DFT results

According to r²SCAN-D4//ωB97X-D3(BJ), the gas-phase ion-pair formation e⁻ + OAc → CO2⁻ + CH3⁺ + e⁻ (parent molecule: the neutral radical of the acetato ligand) (remark: not checked against measurements) has a thermochemical threshold energy at 0 K of 10.10 eV.